Simulation summary

WC gate on 2.6 nm HfO2 with a 0.5 nm SiO2 interfacial layer and 2 C in the oxygen plane; Tsu-Esaki tunnelling with the PBEsol/HSE06 barrier and PBEsol band mass; log10 gate leakage -6.20 A/cm²
TiN electrode on the HfO2/SiO2 bilayer (2.4 nm/0.7 nm) with 1 aluminum and 2 zirconium atoms at the cap plane, 3 O-plane and 4 contact-plane sites unoccupied, and 2 oxygen atom(s) at the second plane; Tsu-Esaki tunnelling with the PBEsol/HSE06 barrier and PBEsol band mass; log10 gate leakage -4.36 A/cm²